Simulation summary

[r²SCAN] Be2C (space group P63mc), (11-20) surface: E_surf = 2.01 J/m^2
[r²SCAN] ZrTi5C6 (space group C2/m), (10-1) surface: E_surf = 1.72 J/m^2
[r²SCAN] cubic aluminum phosphate (AlPO4) (space group P-43m), (210)-oriented surface: E_surf = 0.75 J/m^2
[r²SCAN] orthorhombic Re4Al6La6Sr9O35 (space group Immm), (101)-oriented surface: E_surf = 1.18 J/m^2
[r²SCAN] orthorhombic CoMnB (space group Fmmm), (111)-oriented surface: E_surf = 2.27 J/m^2
[r²SCAN] WCoBe (space group Imma), (123) surface: E_surf = 3.39 J/m^2
[r2SCAN+rVV10] AgAsS (space group Pnma), (100) surface: E_surf = 0.43 J/m^2
[r²SCAN] triclinic Na2Se2O7 (space group P-1), (101)-oriented surface: E_surf = 0.25 J/m^2
[r²SCAN] Nb4Mn6BeZn (space group P-3m1), (10-12) surface: E_surf = 2.40 J/m^2
[PBEsol] tetragonal Th2Cr2LaN6 (space group I4/mmm), (001)-oriented surface: E_surf = 1.72 J/m^2
[r²SCAN] SiCN2 (space group Pmn21), (111) surface (remark: may be polar): E_surf = 0.98 J/m^2
[r²SCAN] hexagonal calcium metaborate (CaB2O4) (space group P63), (0001)-oriented surface: E_surf = 1.16 J/m^2
[r²SCAN] tetragonal Ir2NiFe (space group I-4m2), (213)-oriented surface: E_surf = 2.40 J/m^2
[r²SCAN] cubic AuPd6Fe (space group Fm-3m), (110)-oriented surface: E_surf = 1.65 J/m^2
[PBEsol] cubic ordered Zr0.5Ti0.5Mn2 (space group F-43m), (111)-oriented surface: E_surf = 3.12 J/m^2
[r2SCAN+U+rVV10] tetragonal MnCs4Cl6 (space group P4/mnc), (100)-oriented surface, another cut (remark: perhaps lowered by a distortion): E_surf = 0.20 J/m^2